hydrogenated amorphous silicon carbonitride (a-SiCN:H, 39 at.% H, Si₃₆N₂₂C₂₈H₅₄ cell), reaction Si-N + H2S → Si-SH + H-N of one molecule with one Si-N bond, one bond selected for low product energy, r = 1.79 Å, CN(attacked Si) = 4 N, CN(leaving N) = 3 Si, angles to the bond at the leaving atom 112° and 127°
functional: PBE0-D3(BJ) on r²SCAN+rVV10 geometries
remark: not checked against measurements; the glass is a bond-switching model
insertion energy of the intact molecule from the gas phase to a site beside the bond in the empty glass: -0.45 eV

amorphous 2:2:1 indium-gallium-zinc oxide, O atom (bonded to 3 Ga and 1 Zn; to 2 Ga and 1 Zn without the defect; 3.12 Å from the defect) at interstitial H (charge -1; as a hydroxyl; nearest metals Ga at 2.3 Å, Ga at 2.8 Å, In at 2.9 Å, Zn at 2.9 Å and In at 3.3 Å)
functional: HSE06 on r²SCAN geometries
remark: such values missed their lab check; a learned potential made the glass; metals trap two of the electrons, and in HSE06 such forms are almost never as stable as charge +1; includes a lasting rearrangement of the glass
¹⁷O quadrupolar coupling constant C_Q: 3.89 MHz

beta-gallium oxide, substitutional As impurity at the O site, 3-fold Ga-coordinated O site, mean distance 1.91 Å, total magnetic moment 1 μB for q = +2 and 0 μB for q = +1, metastable configuration for q = +1
functional: HISS + one-dimensional multiphonon theory with HSE06 coupling
remark: one charge is never the lowest (negative U); other routes probably dominate; depends on where the coupling is taken; such values missed their lab check badly, and real capture can be far faster
electron capture cross section by direct multiphonon emission at 300 K for the defect in charge state +2: 4.9e-19 cm²

diamond cubic Si in Fd-3m, N on Si's site next to interstitial O, charge 0, C1 symmetry, local vibrational mode: the highest of 4, an asymmetric Si-O-Si stretch
functional: r²SCAN
harmonic wavenumber ν̃: 1078 cm-1
harmonic wavenumber for a supercell of 64 lattice sites with single-k-point sampling: 1082 cm-1
ω_harm (¹⁶O→¹⁸O at defect O): 1029 cm-1

SiO₂(101) (α-cristobalite) with 4.9 F nm⁻², ligand transfer F* + GeCl4 → Cl* + GeFCl3, which hands Cl to a top Si atom (originally bonded to 3 O and 1 F), A = 1.63 nm² per surface cell
functional: r²SCAN+rVV10
Cl-Si separation at the saddle point (bond formed in the reaction): 2.20 angstrom
Ge-F separation at the saddle point (bond formed in the reaction): 1.96 angstrom
Ge-Cl separation at the saddle point (bond broken in the reaction): 2.43 angstrom
F-Si separation at the saddle point (bond broken in the reaction): 1.96 angstrom
ν_imag of the transition state (lower bound): 100 cm-1

dissociation of SnH₃(NCO)⁺ into SnH₃⁺ and NCO in the gas phase
functional: ωB97M-V//ωB97X-D3(BJ)
remark: not checked against measurements
ΔE_diss(0 K): 1.34 eV

cyclo[CCH(O)CHCCHCH]* → CHCCHCHCCHO* on W(110)
functional: RPBE//rev-vdW-DF2
activation energy (Ea) relative to the adsorbed reactant state: 0.28 eV

cadmium telluride (CdTe) in F-43m, γ-line for a rigid shift of 1/6[11-2] on the (111) plane, glide set, εxx = εyy = +2% with z along the slip-plane normal
functional: r²SCAN
magnitude of the slip displacement vector: 2.731 angstrom

nonpolar orthorhombic Pbcn polymorph of HfO₂ at an B cation fraction of 12.5% and a compensating O-vacancy site fraction of 3.12%, zero pressure, one Hf₂₈B₄O₆₂ SQS
functional: r²SCAN+rVV10
remark: not checked against measurements
ΔE relative to the polar Pca2_1 phase: 95.3 meV per formula unit

isolated slab with 6 metal-atom layers built from bulk ferroelectric Pca21 ZrO₂ in the (100) orientation, polar axis along c, 1 H₂O adsorbed on each surface per 26 Å² cell
functional: PBEsol on r²SCAN+rVV10 geometries
remark: the same calculation in r2SCAN+rVV10 missed its lab check
E_surf (mean of both faces, relative to the crystal and free H2O at 0 K): 0.33 J/m2
mean H₂O uptake energy per molecule, relative to the adsorbate-free film (negative if downhill): -1.818 eV

rhodium–gold neutral-atom pair in isolation, lowest state identified, atoms colliding head-on, vs. initial relative kinetic energy
functional: scalar-relativistic r²SCAN
remark: not checked against measurements
minimum approach distance at an energy of 1 eV: 1.948 angstrom
minimum approach distance at an energy of 3 eV: 1.863 angstrom
minimum approach distance at an energy of 10 eV: 1.692 angstrom
minimum approach distance at an energy of 30 eV: 1.480 angstrom
minimum approach distance at an energy of 100 eV: 1.217 angstrom
minimum approach distance at an energy of 300 eV: 0.976 angstrom

amorphous oxide of In and Zn in the atomic ratio 5:1, O atom (neighbours In at 2.05 Å (which has 4 O), In at 2.07 Å (5 O), In at 2.11 Å (5 O); 2.75 Å from the defect) at an O vacancy (charge 0; the missing O was bonded to 3 In; nearest metals In at 1.9 Å, In at 2.5 Å, In at 2.5 Å, In at 3.1 Å and In at 3.3 Å)
functional: LAK ΔSCF on r²SCAN geometries
remark: not checked against measurements; a learned potential made the glass; it may ionize in a larger cell
O 1s binding energy relative to the average for oxygen in the defect-free film: -0.38 eV

anatase TiO2 with 1 Pb for Ti and 2 interstitial H in 8 formula units, lowest arrangement found, stress-free, space group P2, the ideal anatase cell's axes a ≤ b, single domain at 0 K and fixed strain
functional: GGA-PBEsol
remark: the same calculation in r2SCAN+rVV10 missed its lab check
effective dielectric constant along the b axis over a ±1 MV/cm field range: 37.9
field-induced polarization at 1 MV/cm along the b axis, for the stiffer field polarity: 3.25 μC/cm²
stored energy density at 1 MV/cm along the b axis for the stiffer field polarity: 1.62 J/cm³
P_ind along b at 1 MV/cm (softer field polarity): 3.28 μC/cm²
stored energy density at 1 MV/cm along the b axis for the softer field polarity: 1.63 J/cm³

bare Ir(111), O atom (bonded to O, and to Ir of the surface; one of 2 alike) of intact adsorbed O2, coverage 0.98 per nm²
functional: r²SCAN+rVV10
bonded O–O distance: 1.39 angstrom
d(O–Ir_surf): 1.96 angstrom
height relative to the topmost heavy atom of the surface before adsorption: 2.0 angstrom

an N vacancy near the interface of SiO2 on Si3N4, 4.6 Å into the amorphous Si3N4 from interface 1, at a site bonded to 3 Si
functional: r²SCAN
remark: one site in one model; the glass itself may hold the carrier; the same calculation in HSE06 missed its lab check
E(0/-1) − EV, with EV of amorphous Si₃N₄: 2.56 eV
E(-1/-2) − EV, with EV of amorphous Si₃N₄: 3.01 eV

polar orthorhombic (Pca21) HfO2 with Ba on 3.12% of the cation sites and compensating vacancies on 1.56% of the O sites, (111) film at +3% biaxial strain, one quasi-random Hf31BaO63 cell, single domain, axis 1 the long one and 3 along the polarization as counted from fluorite
functional: GGA-PBEsol
remark: not checked against measurements
C11: 160 GPa
C22: 320 GPa
C33: 319 GPa
C23: 81 GPa
C13: 17 GPa
C12: 45 GPa